Within HSE, YHfIr2 (space group P4/mmm) is found to have a density of states within about 0.2 eV of the Fermi energy of 0.389 states/eV per atom and an average electron speed at the Fermi level of 5.779 10⁵ m/s.
Within SG4, CaLaAlSn (space group Amm2) (on the lattice of CaLaGaSn) is found to have a density of states within about 0.2 eV of the Fermi energy of 0.590 states/eV per atom and an average electron speed at the Fermi level of 2.988 10⁵ m/s.
Within rMS-RPBEl, Ag₂Al (space group Cmmm) (+1% uniaxial strain along [010], other dimensions held) is found to have a density of states within about 0.2 eV of the Fermi energy of 0.257 states/eV per atom.
Within GGA-PBEsol, V3BC3 (space group Imm2) is found to have a density of states within about 0.2 eV of the Fermi energy of 0.640 states/eV per atom.
Within optB88-vdW, 1T-titanium(IV) telluride (-3% biaxial strain in the (11-20) plane, other dimensions held) is found to have a density of states within about 0.2 eV of the Fermi energy of 0.487 states/eV per atom, an average electron speed at the Fermi level of 3.945 10⁵ m/s, an E(ε) − E(0) of 13.82 meV atom⁻¹ and a mean biaxial stress (tension positive) of -2.788 GPa.
Within rev-vdW-DF2, HfTi5C4 (space group P3m1) (at 16 GPa) is found to have a density of states within about 0.2 eV of the Fermi energy of 0.331 states/eV per atom.
Pd₅AuBi₄ (space group Immm) (at 6 GPa) was studied in BEEF-vdW, where its density of states within about 0.2 eV of the Fermi energy equals 0.451 states/eV per atom.
Within r²SCAN, AuBiOS (space group Cmme) is found to have a density of states within about 0.2 eV of the Fermi energy of 0.030 states/eV per atom.